DFT results

We ran r2SCAN on CaPtGaSn (Amm2) and found that its bulk modulus is 76 GPa. When Ni2CoSi (P4/mmm) is calculated with r2SCAN, the bulk modulus is 232 GPa. We ran r2SCAN on InAu4Mg5 (No. 123) and found that its bulk modulus is 74 GPa. When MgIrAl (P-62m) is calculated with r2SCAN, the bulk modulus is 131 GPa.